Computed values

a free-standing (100) film of 4 cation layers cut from α-PbO2-type (Pbcn) TiO2 (indexed on a 4.5 × 5.5 × 4.9 Å cell, bare) was studied in LDA on r2SCAN+rVV10 geometries (remark: not checked against measurements), where its specific surface energy (mean of both faces) equals 1.50 J/m^2 and its absolute vacuum-level difference between the two surfaces equals 0.00 eV.

Within LDA on r2SCAN+rVV10 geometries, a free-standing (100) film of 6 cation layers cut from antipolar orthorhombic (Pbca) ZrO2 (indexed on a 10.1 × 5.3 × 5.1 Å cell, with 3 H2O taken up on each face per 27 Å² cell) (remark: the same calculation in r2SCAN+rVV10 missed its lab check) is found to have a specific surface energy (mean of both faces, relative to the crystal and free H2O at 0 K) of -1.00 J/m^2 and an adsorption energy per H2O relative to the bare film (negative if favorable) of -1.641 eV.